Calculated properties

Q: What does MACE-MPA-0 (machine-learned potential) give for VMnC2 (space group P-6m2) (ε_[0001] = -3%, uniaxial)?
A: The energy relative to the unstrained structure is 10.36 meV/atom and the tension-positive uniaxial stress is -12.99 GPa.